Ba2Lu2O5 (C2/m)
functional: HSE06
mean Lu–neighbor distance (5 nearest neighbors): 2.184 Å